Computed values

We ran DFT (r2SCAN) on orthorhombic NiCu (Cmmm) and found that its DOS at EF is 0.62 per eV per atom.

When orthorhombic HoRuGe (Pnma) is calculated with DFT (r2SCAN), the DOS at EF is 0.75 per eV per atom.

When orthorhombic Ti6SiN4 (Cmcm) is calculated with DFT (r2SCAN), the DOS at EF is 0.54 per eV per atom.

We ran r²SCAN+rVV10 on monoclinic Hg3Tl4S2 (C2/m) and found that its DOS at EF is 0.11 per eV per atom.

When La2PdCuGe4 (Amm2) is calculated with DFT (r2SCAN), the DOS at EF is 0.34 per eV per atom.

We ran DFT (r2SCAN) on orthorhombic MgPtAl2 (Cmcm) and found that its DOS at EF is 0.32 per eV per atom.

We ran DFT (r2SCAN) on orthorhombic CaIrGa3Al (Pmma) and found that its DOS at EF is 0.21 per eV per atom.

We ran DFT (r2SCAN) on Y3Al4Si6 (P-3m1) and found that its DOS at EF is 0.30 per eV per atom.